Simulation summary

monoclinic zirconium(IV) oxide, zirconium-site copper, charge -2, spin 1/2, about C1 symmetry, nucleus: Cu with 4 O at 1.91 to 2.10 Å, part of the defect and with the most spin
functional: DD-PBE0 on HSE06 geometries
remark: not checked against measurements
copper-63 quadrupolar coupling constant: 68.3 MHz

m-hafnium(IV) oxide, hafnium-site copper, charge 0, spin 1/2, about C1 symmetry, nucleus: Cu with 4 O at 1.81 to 1.89 Å, part of the defect, 3.06 Å from the atom with the most spin
functional: DD-PBE0 on HSE06 geometries
remark: not checked against measurements; a lower, rearranged state exists
copper-63 quadrupolar coupling constant: 97.7 MHz

quartz (silicon(IV) oxide) [P3_221, trigonal], silicon-site carbon complexed with interstitial copper, charge 0, spin 1/2, about C2 symmetry, nucleus: Cu with 2 O at 1.78 Å and 1 C at 1.91 Å, part of the defect and with the most spin
functional: HSE06
remark: not checked against measurements
copper-63 quadrupolar coupling constant: -37.8 MHz
η: 0.45

wurtzite ZnO [P63mc], Cu on Zn's site next to F on O's site, charge +1, spin 1/2, about Cs symmetry, nucleus: Cu with 3 O at 1.87 to 1.90 Å, part of the defect and with the most spin
functional: DD-PBE0 on HSE06 geometries
remark: not checked against measurements
copper-63 quadrupolar coupling constant: 66.3 MHz

α-aluminum(III) oxide, aluminum-site copper, charge +1, spin 1/2, about C1 symmetry, nucleus: Cu with 6 O at 1.86 to 1.99 Å, part of the defect and with the most spin
functional: PBEsol on HSE06 geometries
remark: not checked against measurements
copper-63 quadrupolar coupling constant: -52.9 MHz

anatase titanium(IV) oxide, titanium-site copper, charge -1, spin 1, about D2d symmetry, nucleus: Cu with 6 O at 1.96 to 1.99 Å, part of the defect and with the most spin
functional: DD-PBE0 on HSE06 geometries
remark: not checked against measurements
copper-63 quadrupolar coupling constant: 10.8 MHz

hafnium zirconate [Pc, monoclinic], hafnium-site copper, polar orthorhombic phase, Hf and Zr in alternate (001) planes, charge -2, spin 1/2, about C1 symmetry, nucleus: Cu with 5 O at 1.99 to 2.21 Å, part of the defect and with the most spin
functional: DD-PBE0 on HSE06 geometries
remark: not checked against measurements
copper-63 quadrupolar coupling constant: 121 MHz

zincblende SiGe, silicon-site copper, an ordered alloy, charge 0, spin 1/2, about Cs symmetry, nucleus: Cu with 4 Ge at 2.33 to 2.39 Å, part of the defect, 2.39 Å from the atom with the most spin
functional: PBEsol on HSE06 geometries
remark: not checked against measurements; not the lowest state that a search found; not HSE06's ground state; probably depends on the cell's size; a mean over unlike nuclei or directions; sensitive to the k-mesh; rough, as it's sensitive to the k-mesh; the sign means little, as η is near 1
copper-63 quadrupolar coupling constant: 30.1 MHz

diamond cubic Si [Fd-3m], Cu on Si's site, charge +1, spin 1, about C3v symmetry, nucleus: Cu with 4 Si at 2.35 to 2.42 Å, part of the defect and with the most spin
functional: r²SCAN on HSE06 geometries
remark: not checked against measurements; the ground state is unsure; rough, as it's sensitive to the k-mesh
copper-63 quadrupolar coupling constant: -28.6 MHz

4H-carborundum, silicon-site copper, 4H polytype, charge -2, spin 1/2, on the hexagonal site of Si, about Cs symmetry, nucleus: Cu with 4 C at 2.01 to 2.05 Å, part of the defect and with the most spin
functional: DD-PBE0 on HSE06 geometries
remark: not checked against measurements
copper-63 quadrupolar coupling constant: 76.1 MHz

monoclinic gallium sesquioxide, gallium-site copper, charge -1, spin 1/2, on the Ga site with 6 O at a mean 2.00 Å, about C1 symmetry, nucleus: Cu with 6 O at 1.95 to 2.25 Å, part of the defect and with the most spin
functional: r²SCAN on HSE06 geometries
remark: not checked against measurements
copper-63 quadrupolar coupling constant: -125 MHz